DFT results

Sc<sub>3</sub>AgAu<sub>2</sub> (P-3m1, #164) | r2SCAN | scandium 3d occupation number per atom 1.9 | centre of gravity of the occupied Sc 3d states with respect to the Fermi energy -2.23 eV | silver 4d occupation number per atom 9.7 | centre of gravity of the occupied Ag 4d states with respect to the Fermi energy -5.39 eV | gold 5d occupation number per atom 9.6 | centre of gravity of the occupied Au 5d states with respect to the Fermi energy -5.22 eV
La<sub>2</sub>Co<sub>3</sub>RuP<sub>4</sub> (P-4m2, #115) | r2SCAN | mean Bader atomic volume of lanthanum 18.7 Å^3 | mean Bader atomic volume of cobalt 11.9 Å^3 | mean Bader atomic volume of ruthenium 16.3 Å^3 | mean Bader atomic volume of phosphorus 16.0 Å^3
Ra<sub>3</sub>Y<sub>2</sub>O<sub>5</sub>Cl<sub>2</sub> (I4/mmm, #139) | r2SCAN | energy separation ΔE to the next valence band 0.00 eV
Pt (I4/mmm) | r2SCAN | perceptual lightness L* 89 | color coordinate a* -1 | CIELAB b* 4 | CIELAB chroma C* 4
Cs<sub>5</sub>SiP<sub>3</sub> (Pnma, #62) | r2SCAN+rVV10 | energy above the hull (EAH) 0.0 meV/atom | atomisation energy per atom 2.73 eV/atom | mass density 4.05 g/cm3
Fe<sub>2</sub>V(PO<sub>4</sub>)<sub>3</sub> (C2/c, #15) | r2SCAN+U | d(log moment)/d(log volume) 0.11 | bulk modulus B 156 GPa
C16H17NSi (P21/m) | HSE06 | calculated bandgap 3.70 eV
KAuGeS3 (P21/c) | r2SCAN + spin-orbit coupling | r2SCAN-calculated gap including spin-orbit effects 2.37 eV
LaWB4 (Pbam) | r2SCAN | ΔE<sub>f</sub> -0.49 eV/atom
tetragonal sodium orthophosphate | HSE06 | calculated bandgap 6.18 eV
La<sub>4</sub>Pt<sub>3</sub>Sn (Pmm2, #25) | r2SCAN | ΔE<sub>f</sub> -1.14 eV/atom
CuGaZrSe<sub>3</sub> (Cmcm, #63) | HSE06 | calculated bandgap 0.93 eV